DFT results

With rVV10, we obtain for Al2SeSBr2 (P-1, #2) (remark: doubtful: it relaxed to a cell whose proportions differ from the given one's by over 8%) a direction-averaged hole mass mh (harmonic mean) of 0.859 m₀, a Voigt–Reuss–Hill shear modulus of 9.74 GPa, an E_Hill of 24.75 GPa and a Poisson's ratio (Hill) of 0.270. With MACE-MPA-0 (machine-learned potential), we obtain for Mn2ZnGaGe2 (Cmcm) an incompressibility of 85 GPa. With PBEsol, we obtain for the lithium radium antimonide Li4RaSb2 (R-3m, #166) a theoretical Eg^dir of 0.967 eV. Calculations on intermetallic MgRhCu2 (I4/mmm, #139) with SG4 yield an average DOS within approximately ±0.2 eV of the Fermi level of 0.549 states/eV per atom and a ⟨vF⟩ of 4.299 10⁵ m/s. Calculations on Ti2AlN (P63/mmc) with r2SCAN yield a cell volume per atom of 13.1 A^3/atom. With HISS, we obtain for Co10SiGe (Imm2, #44) (remark: doubtful: the cell isn't fully relaxed) a theoretical energy band gap of 0.00 eV. Calculations on CoPd7 (I4/mmm) with MACE-MPA-0 (machine-learned potential) yield a cell volume per atom of 15.0 A^3/atom. Calculations on intermetallic WVRh6 (P-6m2, #187) with r2SCAN yield a ΔEf of -0.36 eV atom⁻¹. Calculations on the strontium zirconium palladium oxide Sr2ZrPdO6 (Fm-3m, #225) with r2SCAN (remark: doubtful) yield a direction-averaged hole mass mh (harmonic mean) of 2.091 m₀. With r2SCAN, we obtain for In3Al2As5 (R3m) (+4.5% uniaxial strain along [0001], other dimensions held) an average nearest-neighbor distance of 2.583 Å, a shortest bond length from Al to its first coordination sphere of 2.517 Å and a longest Al–X distance (X = first-shell neighbor) of 2.556 Å. With r2SCAN, we obtain for SrLi2GeSe2S2 (Fmm2, #42) a min. optical phonon freq. at Γ (imag. as negative) of 85.32 1/cm. Calculations on Sc2Ag2SSe3 (C2, #5) with SG4 yield a S-wave velocity of the polycrystalline material of 1.182 km/s and a Debye temperature from elastic constants of 135.8 K.